Simulation summary

Compound; Symmetry; Case; Method; Remark; Result
Ba3 Hf1 O9 Ti2; P-3m1, No. 164; vanadium on the Ti site, site fraction 1/4; HISS; -; "net μ_spin per cell 1 μ_B; highest spin moment of any atom 0.864 μ_B"
cobalt pyroborate; P-1, No. 2; Al on the Co site (AlCo) (site 2 of 2), site fraction 1/8; WC; -; "net μ_spin per cell 20 μ_B; highest spin moment of any atom 2.580 μ_B"
3R-gallium monoselenide; -; Ir on the Ga site (IrGa) (site 2 of 2), site fraction 1/14; TASK; -; "net μ_spin per cell 2 μ_B; highest spin moment of any atom 1.093 μ_B"
cubic potassium tantalum oxide; -; Sn on the Ta site (SnTa), site fraction 1/8; r2SCAN+D3(BJ); doubtful; "net μ_spin per cell 0.332 μ_B; highest spin moment of any atom 0.032 μ_B"
FeSi2; Cmce; Co substituting for Fe (site 2 of 2), 1 in 8; DFT-LDA; doubtful; "net μ_spin per cell 0.002 μ_B; highest spin moment of any atom 0.000 μ_B"
Al2 Ga1 N5 Sc2; Imm2, No. 44; neutral interstitial N (N_i), 50-atom simulation cell; r2SCAN meta-GGA; -; "net μ_spin per cell 1 μ_B; highest spin moment of any atom 0.208 μ_B"
Cu1 Rh1 Se4 Sn1; Imma, No. 74; Cd on the Rh site (CdRh), site fraction 1/4; HSE06 hybrid DFT; doubtful; "net μ_spin per cell 0.032 μ_B; highest spin moment of any atom 0.007 μ_B"
Ta2O5; Pmmn; Pt substituting for Ta, 12.5% Pt; r2SCAN meta-GGA; doubtful: the moment doesn't fit the electron count, so bands are partly filled on this k-mesh; "net μ_spin per cell 0.875 μ_B; highest spin moment of any atom 0.261 μ_B"
ordered In0.5Al0.5I2; P2_1/m, No. 11; neutral interstitial I (I_i), 24-atom simulation cell; r2SCAN+rVV10; -; "net μ_spin per cell 1 μ_B; highest spin moment of any atom 0.312 μ_B"
Cr1 F6 K2 Li1; Fm-3m, No. 225; Ba on the K site (BaK), site fraction 1/8; HSE06 hybrid DFT; -; "net μ_spin per cell 13 μ_B; highest spin moment of any atom 3.081 μ_B"
Cl6 La1 Na3; R-3, No. 148; neutral interstitial Na (Na_i), 30-atom simulation cell; r2SCAN+D3(BJ)-ATM; -; "net μ_spin per cell 1 μ_B; highest spin moment of any atom 0.286 μ_B"
Bi2 Ca1 Mn2; P-3m1, No. 164; neutral Mn vacancy (VMn), 30-atom simulation cell; DFT-LDA; doubtful: the moment doesn't fit the electron count, so bands are partly filled on this k-mesh; "net μ_spin per cell 4.799 μ_B; highest spin moment of any atom 4.494 μ_B"
WAlO4; Cmmm; Re substituting for W, 1 in 4; HSE06 hybrid DFT; -; net μ_spin per cell 1 μ_B
Ga2 Ge1 Na2 S6; Fdd2, No. 43; neutral interstitial Na (Na_i), 44-atom simulation cell; BEEF-vdW; -; "net μ_spin per cell 1 μ_B; highest spin moment of any atom 0.190 μ_B"
RbLiPdF6; P312; neutral F vacancy, 27-atom cell; optB86b-vdW; -; "net μ_spin per cell 1 μ_B; highest spin moment of any atom 0.608 μ_B"
B1 Cr5 Si3; P6_3/mcm, No. 193; Al on the Si site (AlSi), site fraction 1/12; DFT (PBEsol); doubtful; net μ_spin per cell 8.82 μ_B
CuZn2P2O8; P-1; neutral Zn vacancy, 26-atom cell; r2SCAN+D4; -; "net μ_spin per cell 0.000 μ_B; highest spin moment of any atom 0.000 μ_B"
scheelite-type scandium orthovanadate; I4_1/a, No. 88; Te on the Sc site (Te_Sc), site fraction 1/10; DD-r2SCANH; -; net μ_spin per cell 1 μ_B
ordered LiCl0.5Br0.5; I-42d, No. 122; S on the Cl site (SCl), site fraction 1/8; r2SCAN meta-GGA; -; "net μ_spin per cell 1.001 μ_B; highest spin moment of any atom 0.494 μ_B"
Al8N7P; Cm; Si substituting for N (site 1 of 7), 1 in 14; r2SCAN meta-GGA; -; "net μ_spin per cell 1 μ_B; highest spin moment of any atom 0.203 μ_B"
gallium(III) fluoride; Cmcm, No. 63; neutral F vacancy (VF) (site 2 of 4), 24-atom simulation cell; r2SCAN meta-GGA; -; "net μ_spin per cell 1 μ_B; highest spin moment of any atom 0.078 μ_B"
Si2CN4; Aea2; Rh substituting for Si, 25% Rh; r2SCAN+SOC; -; "net μ_spin per cell 0.995 μ_B; highest spin moment of any atom 0.484 μ_B; maximum magnitude of the site-projected orbital moment 0.008 μ_B"
Br2 Cl4 Cs2 Zr1; C2/m, No. 12; neutral Cs vacancy (VCs), 36-atom simulation cell; r2SCAN+rVV10; -; "net μ_spin per cell 1 μ_B; highest spin moment of any atom 0.083 μ_B"
Cl5 Ni1 Rb2; I4mm, No. 107; Sr on the Rb site (SrRb), site fraction 1/8; r2SCAN meta-GGA; -; "net μ_spin per cell 5 μ_B; highest spin moment of any atom 1.278 μ_B"
Cu1 F6 Sr2; Cmce, No. 64; Au on the Cu site (AuCu), site fraction 1/4; TASK; -; "net μ_spin per cell 4 μ_B; highest spin moment of any atom 0.757 μ_B"
Cl5 Cu1 Li4; R3m, No. 160; neutral Li vacancy (VLi) (site 1 of 4), 40-atom simulation cell; DFT (PBEsol); doubtful: the moment doesn't fit the electron count, so bands are partly filled on this k-mesh; "net μ_spin per cell 0.556 μ_B; highest spin moment of any atom 0.113 μ_B"
Al4 Ga4 Se5 Te3; P3m1, No. 156; P on the Se site (PSe) (site 2 of 5), site fraction 1/20; r2SCAN+D3(BJ); doubtful: the moment doesn't fit the electron count, so bands are partly filled on this k-mesh; "net μ_spin per cell 0.778 μ_B; highest spin moment of any atom 0.158 μ_B"
4H-stannic sulfide; -; Cu on the Sn site (CuSn), site fraction 1/8; r2SCAN meta-GGA; -; "net μ_spin per cell 1 μ_B; highest spin moment of any atom 0.269 μ_B"
akimotoite (magnesium metasilicate); -; As on the Si site (AsSi), site fraction 1/8; mBEEF; -; "net μ_spin per cell 0.999 μ_B; highest spin moment of any atom 0.274 μ_B"
Bi2 O1 Sr4; P2_1/m, No. 11; H on the O site (HO), site fraction 1/4; DFT (PBEsol); -; "net μ_spin per cell 0.926 μ_B; highest spin moment of any atom 0.011 μ_B"
Ga4Al3P3As4; Cm; neutral H interstitial, 28-atom cell; r2SCAN+rVV10; -; "net μ_spin per cell 1 μ_B; highest spin moment of any atom 0.082 μ_B"
CuF3; P6322; Cd substituting for Cu, 1 in 6; TM; doubtful: a missing or small moment may come from starting with too little spin, or none; "net μ_spin per cell 0.469 μ_B; highest spin moment of any atom 0.115 μ_B"